{"compound": "rhombohedral Ir4Co", "space_group": "R-3m", "method": "r2SCAN", "density of states within about 0.2 eV of the Fermi level [states/eV per atom]": 0.922, "spin polarisation near the Fermi level [%]": -16.06, "shear modulus (Hill average) [GPa]": 203.3, "Young's modulus (Hill average) [GPa]": 507.5, "elastic constant C11 [GPa]": 665.0, "elastic constant C12 [GPa]": 200.5}